First-principles data

PBEsol run on hcp titanium, Ta–vacancy pair moving on the Ti sublattice, path: the lowest for long-range travel (remark: a rival form or path lies close; this method missed its lab check) finished: ΔVm (> 0 if the migration barrier rises under compression) = -3.0 Å³, ∂Em/∂ε_biax in the (001) plane, tensile strain positive = 32 meV/%, (∂Em/∂ε)_min over orientations, uniaxial stress along [100], tension positive = -7 meV/%, (∂Em/∂ε)_max over orientations, uniaxial stress along [100], tension positive = 41 meV/%